First-principles data

| crystal | space group | case | method | remark | result |
|---|---|---|---|---|---|
| Al vacancy on Al-terminated D513 Ni2Al3(0001) | - | most stable bulk-truncated termination | RPBE | not checked against measurements; this ideal face wouldn't be stable in equilibrium | E_f^eff at 300 °C (relative to stoichiometric bulk) 1.29 eV |
| Al2Y | Fd-3m, No. 227 | Al-Y divacancy | DFT-PBEsol | the same calculation in r2SCAN missed its lab check on diffusion in compounds | effective energy of formation of the defect at 300 °C, stoichiometric crystal 3.31 eV |